Computed values

formula  symmetry  theory  enthalpy of formation [eV atom⁻¹]
Sn$_2$FeCuSr$_2$O$_6$  Pnc2  r2SCAN+U  -1.99
NbAg$_3$Te$_4$  P-43m  r2SCAN+rVV10  -0.25
NaIn8  I4/mmm  r2SCAN meta-GGA  -0.07
YScP$_2$O$_8$  I-4m2  r2SCAN meta-GGA  -3.21
AlTb$_4$Te$_3$  P2/c  r2SCAN+rVV10  -1.31
YPo  Fm-3m  r2SCAN meta-GGA  -1.12
TiGe  Pnma  r2SCAN meta-GGA  -0.63
InSrF$_5$  C2/c  r2SCAN meta-GGA  -3.45
Ga$_6$Cr$_2$Zr$_3$  Pmmn  DFT (PBEsol)  -0.46
Ba$_5$SiO$_4$Cl$_6$  C2/c  r2SCAN meta-GGA  -3.10
Al$_5$Co$_4$Si  C2/m  r2SCAN meta-GGA  -0.38
trigonal dititanium carbide  R-3m  r2SCAN meta-GGA  -0.73
HfIrSn  P-62m  r2SCAN meta-GGA  -0.76
FeCaAs$_2$O$_7$  P2$_1$/c  r2SCAN+U  -1.95
Ga$_4$Y$_2$Sr$_6$O$_{15}$  P2/c  r2SCAN meta-GGA  -2.90
GeTe$_3$  Pmm2  r2SCAN meta-GGA  0.07
Ge$_3$Te$_2$Se  P-3m1  r2SCAN+rVV10  -0.06
LaCaC  R3m  r2SCAN meta-GGA  -0.10
rocksaline WMgN$_2$  -  r2SCAN meta-GGA  -1.07
barium pyroselenite  P2$_1$/c  r2SCAN meta-GGA  -1.59
Chevrel-phase Mo$_6$SnSe$_8$  -  DFT (PBEsol)  -0.52
K$_2$GeOS$_2$  P2$_1$/c  r2SCAN meta-GGA  -1.42
HfMgN$_2$  I4$_1$/amd  r2SCANh  -1.70
HgMg$_2$Te$_2$Se  Cmc2$_1$  r2SCAN+rVV10  -0.81